Simulation summary

Crystal	System	Functional	Remark	Result
carbon-depositing step CCHCHC(C)C* → CCHCHCC* + C* on the (101̄5) face of ruthenium	-	harmonic transition-state theory on rev-vdW-DF2	this method missed its lab check on barriers	log10 of the forward rate constant in s⁻¹ at 200 °C 1.9; log10 of the forward rate constant in s⁻¹ at 300 °C 3.9; log10 of the forward rate constant in s⁻¹ at 400 °C 5.4; log10 of the site-normalized backward rate constant in s⁻¹ at unit coverages, 300 °C -5.1
N₂H₄* + Br* → NH₂NH* + HBr* on Mo(110) (5.3 Br/nm² precoverage)	1.12 nm² surface supercell	harmonic transition-state theory on rev-vdW-DF2	this method missed its lab check on clean surfaces' barriers; the layer rearranges into a higher form than its reference, and a lower one may exist; a lower minimum lies just before the saddle	lg(k_f/s⁻¹) at 200 °C, site-normalised, unit coverages -3.8; lg(k_f/s⁻¹) at 300 °C, site-normalised, unit coverages -0.8; lg(k_f/s⁻¹) at 400 °C, site-normalised, unit coverages 1.3